Calculated properties

Q: What does HSE06 give for a (11-20)-oriented surface of InAl3As4 (P3m1, #156) (8.2 Å film)?
A: The calculated lowest direct bandgap is 2.379 eV.

Task: estimate the PBEsol result for a neutral Pt antisite on the Ge site (Pt_Ge) (9-fold site) in Ca2PtGe2 (C2/m, #12) (30-atom cell).
Answer: density of states within about 0.4 eV of the Fermi energy 0.438 states/eV per atom

Task: estimate the rVV10 result for Ti substituting for Nb in AuNbS3 (P21/m) (1 in 6).
Answer: density of states within about 0.4 eV of the Fermi energy 0.258 states/eV per atom

Task: estimate the SOGGA result for the (100) surface of UFe2Si2 (I4/mmm) (7.8 Å film) (remark: doubtful).
Answer: density of states within about 0.2 eV of the Fermi energy 1.238 states/eV per atom, spin polarisation in the vicinity of the Fermi level 52.65 % and maximum atom-resolved spin moment 1.724 μ_B

Task: estimate the PBEsol result for the (100) surface of MnCoZn2 (I4/mmm) (7.3 Å film).
Answer: net spin moment 1.12 μB/atom

Task: estimate the optB88-vdW result for a (100)-oriented surface of Nb3Ru (Immm, #71) (9.6 Å film).
Answer: density of states within about 0.2 eV of the Fermi energy 1.031 states/eV per atom

Task: estimate the PET-OMat-S (machine-learned potential) result for ZrRuPdGa (I-4m2).
Answer: bulk modulus 167 GPa

Task: estimate the r²SCAN+D3(BJ) result for a sheet of InGaSSe (Cm) (3 layers).
Answer: conduction-band effective mass 0.38 m0

Task: estimate the r2SCAN result for a (010)-oriented surface of GdO2 (C2/m, #12) (5.8 Å film).
Answer: calculated energy gap 2.64 eV

Q: What does PBEsol give for substitutional Co on the Cr site (Co_Cr) in WMo3CrC5 (Amm2, #38) (1 in 5)?
A: The energy of substitution is 1.67 eV.

Q: What does HSE06+D3(BJ) give for TaWS3Te (Cm, #8) (remark: doubtful: it includes the strain energy of another functional's geometry)?
A: The formation enthalpy is -0.88 eV per atom.

Task: estimate the PBEsol result for a (010)-oriented surface of RaN2 (C2/c, #15) (4.5 Å film).
Answer: vacuum work function 1.54 eV

Task: estimate the MS1 result for a neutral Al monovacancy (V_Al) (12-fold site) in Nb3CrAl2C2 (P3m1, #156) (32-atom cell).
Answer: density of states within about 0.4 eV of the Fermi energy 0.509 states/eV per atom

Q: What does PBEsol give for a (110)-oriented film of WIr2Ga (about 10 Å thick, with Al for the outermost Ga)?
A: The avg. NN distance r_NN is 2.594 angstrom, the thickness excluding van der Waals radii is 8.535 angstrom and the minimum distance d_min from a substitution site to any atom in the rest of the slab is 2.630 angstrom.

Q: What does HISS give for Ti4Nb4Mo4Co3Cu (P-43m, #215)?
A: The density of states within about 0.4 eV of the Fermi energy is 0.473 states/eV per atom.

Task: estimate the r²SCAN+rVV10 result for a neutral H interstitial in V6MnCo (P4/mmm) (32-atom cell).
Answer: density of states within about 0.4 eV of the Fermi energy 0.792 states/eV per atom